Calculated properties

crystal	system	theory	remark	result
Mo in place of one Si atom 5.1 Å below the Si/Ti-terminated Ti5Si3(0001) surface	-	RPBE on rescaled rev-vdW-DF2 geometries	the same calculation in rev-vdW-DF2 missed its lab check on pure metals	reaction energy ΔE for host + Mo(s) → Mo-substituted host + Si(s) 2.85 eV
Nb in place of one Ir atom 4.4 Å below the Al/Ir-terminated IrAl(110) surface	-	r2SCAN+rVV10 on rescaled rev-vdW-DF2 geometries	the same calculation in rev-vdW-DF2 missed its lab check on pure metals	reaction energy ΔE for host + Nb(s) → Nb-substituted host + Ir(s) 3.00 eV
Nb in place of one Ti atom 2.2 Å below the Ti(0001) surface	-	rev-vdW-DF2	this method missed its lab check on pure metals; magnetic, but relaxed without spin	reaction energy ΔE for host + Nb(s) → Nb-substituted host + Ti(s) 0.35 eV
one platinum atom replacing a host atom 2.0 Å beneath the (111) face of ferromagnetic nickel	-	BEEF-vdW on rescaled rev-vdW-DF2 geometries	the same calculation in rev-vdW-DF2 missed its lab check on pure metals	Pt-on-Ni substitutional formation energy E_form with chemical potentials from the elemental solids (Ni ferromagnetic) -0.03 eV; energy of the impurity at this site relative to the same kind of site 4.0 Å deep (negative means more stable here) 0.09 eV
I substituting for one Sc atom at a depth of 2.6 Å in Sc-terminated ScSi(010)	axes c < a < b	RPBE on rescaled rev-vdW-DF2 geometries	the same calculation in rev-vdW-DF2 missed its lab check on pure metals	reaction energy for substituting I for Sc, consuming HI(g) and yielding ½ H2(g) and Sc(s) 4.33 eV
Be on Zr's site in amorphous ZrB2	mean over sites	RPBE on r2SCAN geometries	not checked against measurements; a learned potential made the glass	energy of substitution with Be and Zr chemical potentials taken from the bulk elements 2.53 eV
antimony replacing one silicon atom in the topmost atomic plane of the nickel/silicon-terminated (010) surface of NiSi	axes b < a < c	rev-vdW-DF2	this method missed its lab check on pure metals	substitutional impurity formation energy (μ_Sb set by gaseous SbH3 minus 3/2 H2, μ_Si by bulk solid Si) -2.06 eV; energy of the impurity at this site relative to the same kind of site 5.0 Å deep (negative means more stable here) -2.13 eV
substitutional Ni atom in the top layer of Mo(100)	-	r2SCAN+rVV10 on rescaled rev-vdW-DF2 geometries	the same calculation in rev-vdW-DF2 missed its lab check on pure metals	substitutional incorporation energy of Ni from its ferromagnetic elemental solid, with the displaced Mo placed in solid Mo -0.58 eV
Ni in place of one Ti atom 0.4 Å below the Si/Ti-terminated TiSi(210) surface	axes b < c < a	RPBE on rescaled rev-vdW-DF2 geometries	the same calculation in rev-vdW-DF2 missed its lab check on pure metals	substitutional incorporation energy of Ni from its ferromagnetic elemental solid, with the displaced Ti placed in solid Ti 0.80 eV; energy of the impurity at this site relative to the same kind of site 5.1 Å deep (negative means more stable here) -1.25 eV
Nb in place of one Al atom in the top plane of the Al-terminated NiAl(100) surface	-	rev-vdW-DF2	this method missed its lab check on pure metals; the clean slab may be magnetic	reaction energy ΔE for host + Nb(s) → Nb-substituted host + Al(s) 1.31 eV
substitutional Zr at the Si site 2.6 Å below the Si-terminated (011) surface of MnP-type RhSi	axes b < a < c	RPBE on rescaled rev-vdW-DF2 geometries	the same calculation in rev-vdW-DF2 missed its lab check on pure metals	reaction energy ΔE for host + Zr(s) → Zr-substituted host + Si(s) 0.41 eV
Nb in place of one Rh atom 2.2 Å below the Rh(111) surface	-	RPBE on rescaled rev-vdW-DF2 geometries	the same calculation in rev-vdW-DF2 missed its lab check on pure metals	reaction energy ΔE for host + Nb(s) → Nb-substituted host + Rh(s) -2.40 eV; energy of the impurity at this site relative to the same kind of site 4.3 Å deep (negative means more stable here) -0.55 eV
substitutional Hf at the Zr site 1.1 Å below the Si-terminated ZrSi2(021) surface	axes c < a < b	rev-vdW-DF2	this method missed its lab check on pure metals	reaction energy ΔE for host + Hf(s) → Hf-substituted host + Zr(s) 0.27 eV; energy of the impurity at this site relative to the same kind of site 4.6 Å deep (negative means more stable here) -0.01 eV
TiN(100) surface with one Ti atom 2.2 Å below it replaced by Pt	-	rev-vdW-DF2	this method missed its lab check on pure metals; run without spin, though it may be magnetic	reaction energy ΔE for host + Pt(s) → Pt-substituted host + Ti(s) 6.63 eV; energy of the impurity at this site relative to the same kind of site 4.2 Å deep (negative means more stable here) -0.92 eV
one Ta atom filling a single Si vacancy 1.9 Å beneath the Co/Si-terminated (110) facet of CoSi2	-	rev-vdW-DF2	this method missed its lab check on pure metals	reaction energy ΔE for host + Ta(s) → Ta-substituted host + Si(s) 0.29 eV; energy of the impurity at this site relative to the same kind of site 3.8 Å deep (negative means more stable here) -0.20 eV
RuAl(110) slab with one Zr atom substituted at the Al site 4.2 Å below its Al/Ru-terminated surface	-	BEEF-vdW on rescaled rev-vdW-DF2 geometries	the same calculation in rev-vdW-DF2 missed its lab check on pure metals	reaction energy ΔE for host + Zr(s) → Zr-substituted host + Al(s) -0.02 eV
single Sc-for-Ti substitution 4.2 Å under the Al-terminated (110) face of γ-phase TiAl	indices of the four-atom cell	RPBE on rescaled rev-vdW-DF2 geometries	the same calculation in rev-vdW-DF2 missed its lab check on pure metals	reaction energy ΔE for host + Sc(s) → Sc-substituted host + Ti(s) 0.28 eV
Ru(0001) slab with a single H-for-Ru substitution at 4.2 Å depth	H sits at the side of the vacancy, whose formation is included	rev-vdW-DF2	this method missed its lab check on pure metals	substitution energy E_sub, H on Ru site, μ_H = ½ μ(H2, gas), μ_Ru = μ(bulk Ru) 2.61 eV
Hf_W in a-W39Si23N38	mean over sites	PBEsol on r2SCAN geometries	not checked against measurements; a learned potential made the glass	energy of substitution with Hf and W chemical potentials taken from the bulk elements -1.81 eV
substitutional Rh at the Ta site 1.2 Å below the Si-terminated TaSi2(10-12) surface	-	rev-vdW-DF2	this method missed its lab check on pure metals	reaction energy ΔE for host + Rh(s) → Rh-substituted host + Ta(s) -0.12 eV; energy of the impurity at this site relative to the same kind of site 4.2 Å deep (negative means more stable here) -1.03 eV